HSE gives a neutral oxygen vacancy (VO) in calcite-type gallium orthoborate a change in net magnetic moment per vacancy of 0.00 μ_B. r²SCAN gives a neutral nitrogen vacancy (VN) in cubic aluminum titanium nitride AlTi7N8 (Fm-3m, No. 225) a change in net magnetic moment per vacancy of 0.00 μ_B. r2SCAN+rVV10 predicts that a neutral tellurium vacancy (VTe) in tetragonal Cd2GeTe4 (I-4, No. 82) has a change in net magnetic moment per vacancy of 0.00 μ_B. r2SCAN+rVV10 predicts that a neutral indium vacancy (VIn) in orthorhombic neodymium indium telluride Nd2InTe (Cmcm, No. 63) (remark: 4f moments left out) has a change in net magnetic moment per vacancy of 0.00 μ_B. r2SCAN+rVV10 predicts that a neutral zinc vacancy (VZn) in kesterite Ag2ZnSnTe4 has a change in net magnetic moment per vacancy of 0.00 μ_B. r²SCAN gives a neutral nitrogen vacancy (VN) in hexagonal scandium hafnium nitride ScHf2N3 (P6_3/mmc, No. 194) a change in net magnetic moment per vacancy of 0.00 μ_B. r²SCAN predicts that a neutral O vacancy in YCu3Ni4O12 (Im-3) has a change in net magnetic moment per vacancy of 0.00 μ_B. r2SCAN+rVV10 gives a neutral silver vacancy (VAg) in monoclinic AgAlSeS (Cc, No. 9) a change in net magnetic moment per vacancy of 0.00 μ_B. r²SCAN predicts that a neutral nitrogen vacancy (VN) in monoclinic scandium zirconium nitride Sc2Zr2N3 (C2/m, No. 12) has a change in net magnetic moment per vacancy of 0.00 μ_B. r²SCAN gives a neutral zinc vacancy (VZn) in orthorhombic TiRh3Zn2 intermetallic (Cmmm, No. 65) a change in net magnetic moment per vacancy of 0.00 μ_B. r²SCAN gives a neutral nitrogen vacancy (VN) in orthorhombic Ca7SiN6 (Pbcn, No. 60) a change in net magnetic moment per vacancy of 1 μ_B. r²SCAN predicts that a neutral beryllium vacancy (VBe) in B2 PdBe has a change in net magnetic moment per vacancy of 0.00 μ_B. r²SCAN predicts that a neutral Mn vacancy in MnPt5Ge (P4/mmm) has a change in net magnetic moment per vacancy of -4.8 μ_B. r2SCAN+rVV10 gives a neutral S vacancy in Cu2GeTe2S (Imm2) a change in net magnetic moment per vacancy of 0.00 μ_B. r²SCAN gives a neutral nitrogen vacancy (VN) in orthorhombic praseodymium molybdenum nitride PrMoN2 (Pnma, No. 62) (remark: 4f moments left out) a change in net magnetic moment per vacancy of 0.00 μ_B. r²SCAN gives a neutral uranium vacancy (VU) in orthorhombic UPt2Ga intermetallic (Pnma, No. 62) a change in net magnetic moment per vacancy of -2.91 μ_B.